Calculated properties

Compound; Case; Functional; Remark; ¹⁷O C_Q [MHz]
amorphous InGaZnO4 of low density (5.53 g/cm³); "O atom (bonded to 3 In and 1 Zn; 2.97 Å from the defect) at an O vacancy (charge 0; the missing O was bonded to 1 In, 1 Ga and 1 Zn; nearest metals Ga at 1.6 Å, In at 1.8 Å, Zn at 1.9 Å, Zn at 3.1 Å and Zn at 3.1 Å)"; HSE06 on r2SCAN geometries; "such values missed their lab check; a learned potential made the glass; includes a lasting rearrangement of the glass"; 3.06